First-principles data

With a learned potential, quasi-harmonic to first order, on a structure that the potential relaxed and DFT didn't, we obtain for hexagonal tungsten silicide (No. 180) a coefficient of linear thermal expansion parallel to c at 300 K (machine learning force field) of 5.1 ×10⁻⁶ K⁻¹. Experimentally, WSi2 (tetragonal, I4/mmm) has a linear thermal expansion coefficient of 9.7 10⁻⁶/K (single crystal, along c, 293 to 1073 K).

With a learned potential, quasi-harmonic to first order, on a structure that the potential relaxed and DFT didn't, we obtain for YPtSbO6 (P312) a coefficient of linear thermal expansion parallel to c at 300 K (machine learning force field) of 5.3 ×10⁻⁶ K⁻¹.

With a learned potential, quasi-harmonic to first order, on a structure that the potential relaxed and DFT didn't, we obtain for Cs2SrMnF6 (No. 225) a coefficient of linear thermal expansion parallel to c at 300 K (machine learning force field) of 15.0 ×10⁻⁶ K⁻¹.

Calculations on NiMn5N5 (No. 123) with a learned potential, quasi-harmonic to first order, on a structure that the potential relaxed and DFT didn't yield a coefficient of linear thermal expansion parallel to c at 300 K (machine learning force field) of 9.0 ×10⁻⁶ K⁻¹.

With a learned potential, quasi-harmonic to first order, on a structure that the potential relaxed and DFT didn't, we obtain for La4NiGa6Al6 (No. 229) a coefficient of linear thermal expansion parallel to c at 300 K (machine learning force field) of 14.6 ×10⁻⁶ K⁻¹.

Calculations on CsCaF3 (Pm-3m) with a learned potential, quasi-harmonic to first order, on a structure that the potential relaxed and DFT didn't yield a coefficient of linear thermal expansion parallel to c at 300 K (machine learning force field) of 15.8 ×10⁻⁶ K⁻¹.

Calculations on CeReCo (No. 74) with a learned potential, quasi-harmonic to first order, on a structure that the potential relaxed and DFT didn't yield a coefficient of linear thermal expansion parallel to c at 300 K (machine learning force field) of 0.9 ×10⁻⁶ K⁻¹.

With a learned potential, quasi-harmonic to first order, on a structure that the potential relaxed and DFT didn't, we obtain for NaNiSbO4 (No. 26) a coefficient of linear thermal expansion parallel to c at 300 K (machine learning force field) of 14.5 ×10⁻⁶ K⁻¹.

Calculations on Ti2O3 (dititanium trioxide) (No. 167) with a learned potential, quasi-harmonic to first order, on a structure that the potential relaxed and DFT didn't yield a coefficient of linear thermal expansion parallel to c at 300 K (machine learning force field) of 12.6 ×10⁻⁶ K⁻¹. In the lab, Ti2O3 (R-3c) shows a linear thermal expansion coefficient of 26 10⁻⁶/K (along c, 283 to 333 K).

With a learned potential, quasi-harmonic to first order, on a structure that the potential relaxed and DFT didn't, we obtain for PON (I-43m) a coefficient of linear thermal expansion parallel to c at 300 K (machine learning force field) of 5.6 ×10⁻⁶ K⁻¹.

Calculations on Sc6Fe15Ga8 (No. 225) with a learned potential, quasi-harmonic to first order, on a structure that the potential relaxed and DFT didn't yield a coefficient of linear thermal expansion parallel to c at 300 K (machine learning force field) of 16.0 ×10⁻⁶ K⁻¹.

With a learned potential, quasi-harmonic to first order, on a structure that the potential relaxed and DFT didn't, we obtain for phenakite-type Be2GeO4 a coefficient of linear thermal expansion parallel to c at 300 K (machine learning force field) of 3.2 ×10⁻⁶ K⁻¹.

Calculations on MgMnNi4SnGe (No. 216) with a learned potential, quasi-harmonic to first order, on a structure that the potential relaxed and DFT didn't yield a coefficient of linear thermal expansion parallel to c at 300 K (machine learning force field) of 16.4 ×10⁻⁶ K⁻¹.

Calculations on Sn3N4 (tritin tetranitride) (No. 227) with a learned potential, quasi-harmonic to first order, on a structure that the potential relaxed and DFT didn't yield a coefficient of linear thermal expansion parallel to c at 300 K (machine learning force field) of 4.7 ×10⁻⁶ K⁻¹.

Calculations on Cs2SrNiF6 (No. 225) with a learned potential, quasi-harmonic to first order, on a structure that the potential relaxed and DFT didn't yield a coefficient of linear thermal expansion parallel to c at 300 K (machine learning force field) of 15.6 ×10⁻⁶ K⁻¹.

With a learned potential, quasi-harmonic to first order, on a structure that the potential relaxed and DFT didn't, we obtain for Mo2RuAl4B2 (No. 59) a coefficient of linear thermal expansion parallel to c at 300 K (machine learning force field) of 9.3 ×10⁻⁶ K⁻¹.